zinc-blende InP (F-43m), Cu on In's site, charge -2, atom: In with 4 P at 2.53 to 2.59 Å, 4.1 Å from the defect / r²SCAN / ground-state Bader charge of In: 0.82 e / Δq<sub>Bader</sub>(In) relative to the pristine bulk: -0.02 e
interstitial In in amorphous Ga<sub>2</sub>O<sub>3</sub>, charge +1 e, most stable site in each amorphous cell, cell-averaged / r²SCAN (remark: a learned potential made the glass; charge or spin leaves the guest in some cells) / Bader charge of In: 1.62 e / total magnetic moment: 0.0 μB
TaN (P-6m2), In on Ta's site / r²SCAN / Bader charge on In: 1.16 e / magnetic moment on the In atom: 0 μB / closest In-N contact: 2.35 Å / closest In-Ta contact: 2.90 Å
N<sub>2</sub>TaTi (I4<sub>1</sub>/amd, #141), vacancy-mediated In diffusion, ordered compound, not a random alloy, X_N–V_N pair (X = migrating atom) / r²SCAN / q<sub>Bader</sub>(In) at the transition state: -0.57 e / In magnetic moment at the saddle point: 0 μB / transition-state relaxation volume: 22.5 Å3 / nearest indium-nitrogen distance at the transition state: 2.23 Å / nearest indium-titanium distance at the transition state: 2.41 Å / nearest indium-tantalum distance at the transition state: 2.49 Å